We ran PBEsol+D3(BJ) on monoclinic H4Pb (C2/c) (at p = 1 GPa) and found that its calculated smallest direct gap is 3.946 eV.

We ran SevenNet-l3i5 (machine-learned potential) on tetragonal Au2Hf (I4/mmm) (at p = 3 GPa) and found that its volume is 18.5 Å³ per atom.

When NiAs-type titanium monosulfide (at p = 3 GPa) is calculated with DFT (PBEsol), the mean Fermi velocity is 2.831 10⁵ m/s.

When tetragonal CsIn2P (I41/amd) is calculated with DFT (r2SCAN), the energy of formation is 0.25 eV per atom.

We ran PBEsol+DMFT on tetragonal MnNa2Se4Sn (I-4) (under uniaxial strain of +1.2% in the [001] direction) and found that its largest lasting moment of a d shell in the paramagnet is 4.739 μB and its largest instantaneous moment of a d shell is 4.768 μB.

We ran rVV10 on triclinic C26H18Se2 (P-1) (at p = 2 GPa) (remark: doubtful: two programs disagree under rVV10) and found that its hole mass (harmonic mean over directions) is 3.173 m_e.

When tetragonal Al9Mo4NiRu2 (P4mm) is calculated with optB86b-vdW (remark: doubtful: it includes the strain energy of another functional's geometry), the energy of formation is -0.20 eV per atom.

We ran revTPSS on tetragonal Mo5Sn2V (P-4m2) (remark: doubtful: it includes the strain energy of another functional's geometry) and found that its energy of formation is -0.09 eV per atom.

When Ti2Au2C (R-3m) is calculated with hybrid DFT (HSE06), the bulk modulus is 156 GPa.

When rhombohedral MgO6TaTi2 (R3) (-0.8% equibiaxial strain in (0001)) is calculated with PBEsol+DMFT, the calculated band gap is 0.00 eV.

We ran HSE06+D3 on monoclinic Hf2Se6Ti (C2/m) (under uniaxial strain of +0.5% in the [010] direction) and found that its longest distance from Se to its first shell of neighbours is 2.669 Å and its mean transverse strain is -0.102 %.

We ran DFT (r2SCAN) on trigonal Al2AsGa2N3 (P3m1) (under uniaxial strain of -1.2% in the [0001] direction) and found that its lattice constant a is 3.340 Å, its lattice constant c is 11.04 Å, its density is 4.831 g/cm³, its mean distance to the nearest neighbour is 1.963 Å, its shortest distance from As to its first shell of neighbours is 2.289 Å and its longest distance from As to its first shell of neighbours is 2.430 Å.

When body-centered cubic argon is calculated with SCAN (remark: doubtful), the hole mass (harmonic mean over directions) is 3.687 m_e.

When orthorhombic Au2Ba4BiP (Pmmm) is calculated with DFT (r2SCAN), the lowest optical phonon at the zone centre (negative if imaginary) is 34.07 cm⁻¹.

We ran MEAM (force field) on orthorhombic MoPt (Pmma) (under uniaxial strain of -0.5% in the [100] direction) and found that its volume is 14.8 Å³ per atom.

We ran DFT (r2SCAN) on tetragonal Cd5Cu (P4/mmm) and found that its volume is 19.8 Å³ per atom.